Simulation summary

LAK on r2SCAN+rVV10 geometries predicts that γ-InSe (R3m) with Zn on 6.25% of the In sites (1.1×10²¹ cm⁻³) (bulk layered crystal, periodic array of neutral dopants, site beside 3 Se and 1 In (in its layer's lower half, along z), at the undoped r2SCAN+rVV10 lattice, site symmetry 3m, no spin-orbit coupling) (remark: the same calculation in HSE06 missed its lab check; another form is close in energy, and other methods may prefer it) has a Burstein–Moss shift of the undoped host at the same hole concentration in the rigid-band approximation of 0.878 eV, a plasma effective mass of holes (undoped host, rigid bands, same carrier density) of 0.677 m₀ and an unscreened ħω_p (undoped host, rigid bands, same hole concentration) of 1.47 eV. LAK on r2SCAN geometries predicts that GaAs (space group F-43m) doped with Sn to 1.4×10²¹ cm⁻³ (6.25% substitution of As) (periodic dopants in charge state q = 0, undoped lattice parameters from r2SCAN, w/o SOC) (remark: the same calculation in HSE06 missed its lab check) has a doping-induced increase in optical bandgap of 0.325 eV. TASK on r2SCAN geometries predicts that InP (space group F-43m) doped with Hg to 1.2×10²¹ cm⁻³ (6.25% substitution of In) (periodic doping, neutral charge state, lattice vectors held at pristine r2SCAN+rVV10 values, SOC off) (remark: the same calculation in HSE06 missed its lab check) has a Burstein–Moss shift of the undoped host at the same hole concentration in the rigid-band approximation of 0.502 eV, a plasma effective mass of holes (undoped host, rigid bands, same carrier density) of 0.520 m₀ and an unscreened ħω_p (undoped host, rigid bands, same hole concentration) of 1.80 eV. DFT (r2SCAN) gives Zn2SnO4 (P4122) with Mo on 6.25% of the Zn sites (1.5×10²¹ cm⁻³) (periodic array of neutral dopants, site beside 6 O, at the undoped r2SCAN lattice, no spin-orbit coupling) (remark: the same calculation in HSE06 missed its lab check) a shift of the absorption onset to higher energy on filling the rigid bands of the undoped host with as many electrons of 1.375 eV, a rigid-band conductivity effective mass of the pure host at the same free-electron density of 0.471 m₀ and an unscreened plasma frequency ħω_p (rigid-band model of the undoped host, same electron density) of 2.13 eV. DFT (r2SCAN) gives MgZnO2, Pmc2₁ phase, with 12.5% of Zn replaced by In (2.6 × 10^21 cm^-3) (periodically doped ordered alloy, neutral impurities, r2SCAN cell parameters from before doping, excluding SOC) (remark: the same calculation in HSE06 missed its lab check) a shift of the absorption onset to higher energy on filling the rigid bands of the undoped host with as many electrons of 1.588 eV, a rigid-band conductivity effective mass of the pure host at the same free-electron density of 0.601 m₀ and an unscreened plasma frequency ħω_p (rigid-band model of the undoped host, same electron density) of 2.46 eV. DFT (r2SCAN) predicts that MgZnO2 (Pmc21) with W on 3.12% of the Mg sites (6.6×10²⁰ cm⁻³) (ordered alloy, periodic array of neutral dopants, at the undoped r2SCAN lattice, site symmetry m, no spin-orbit coupling) (remark: the same calculation in HSE06 missed its lab check; another form is close in energy, and other methods may prefer it) has a shift of the absorption onset to higher energy on filling the rigid bands of the undoped host with as many electrons of 0.760 eV, a rigid-band conductivity effective mass of the pure host at the same free-electron density of 0.439 m₀ and an unscreened plasma frequency ħω_p (rigid-band model of the undoped host, same electron density) of 1.44 eV.